DFT results

* NaMn(SeO4)2 (space group C2/m): hybrid DFT (HSE06) calculated band gap 2.93 eV
* HgC2NH8Br3 (space group P2_1/m): hybrid DFT (HSE06) calculated band gap 3.83 eV
* Bi7V24SbO72 (space group C2): hybrid DFT (HSE06) calculated band gap 3.60 eV
* Ag8Hg3MnGe4O16 (space group Imm2): HSEsol calculated band gap 0.60 eV
* Tl24MgHg7Br40 (space group I-4m2): HSEsol calculated band gap 2.71 eV
* Ag2CuSbO4 (space group P1): hybrid DFT (HSE06) calculated band gap 0.50 eV
* alpha-Al2O3 (space group R-3c): hybrid DFT (HSE06) calculated band gap 7.83 eV; vs experiment: band gap 8.8 eV (α (sapphire))
* Mg2HgZnS4 (space group I-4): DFT (r2SCAN) calculated band gap 2.36 eV
* Na2TiBr6 (space group R-3): HSE06+D3 calculated band gap 2.63 eV
* PbTiO3 (space group Amm2): hybrid DFT (HSE06) calculated band gap 3.09 eV
* Zn3(AsO4)2 (space group P2_1/c): DD-RSH-CAM with spin-orbit coupling calculated band gap 6.71 eV
* LuWN3 (space group C2/c): hybrid DFT (HSE06) calculated band gap 3.14 eV
* Zn3Al2Se6 (space group C2): hybrid DFT (HSE06) calculated band gap 2.87 eV
* Ag2ZnSnTe2Se2 (space group C2): r2SCAN+rVV10 calculated band gap 0.07 eV
* La3Cu3Sb4 (space group I-43d): hybrid DFT (HSE06) calculated band gap 0.53 eV
* K2HgSnSe4 (space group I-42m), start: r²SCAN: GW (G0W0@r2SCAN) calculated band gap 2.86 eV; vs experiment: K2HgSnSe4 (tetragonal): band gap 2.01 eV
* Mg2Ga2Se3S2 (space group P-3m1), start: r²SCAN: GW (G0W0@r2SCAN) calculated band gap 2.20 eV
* Ca16RuSi7O32 (space group Cm): hybrid DFT (HSE06) calculated band gap 2.65 eV
* RbBiGeS4 (space group P21/c): hybrid DFT (HSE06) calculated band gap 2.73 eV; vs experiment: RbBiGeS4 (monoclinic): band gap 2.23 eV
* BiSc6Se3 (space group P21/m): hybrid DFT (HSE06) calculated band gap 0.00 eV
* InRe4C14O14I3 (space group P-1): hybrid DFT (HSE06) calculated band gap 2.83 eV
* Bi8CuSi7O28 (space group P1): r2SCANh calculated band gap 0.75 eV
* MgFeGaO4 (space group Imma): hybrid DFT (HSE06) calculated band gap 3.45 eV
* Hf2AlSi2 (space group P4/mbm): r2SCAN+rVV10 calculated band gap 0.00 eV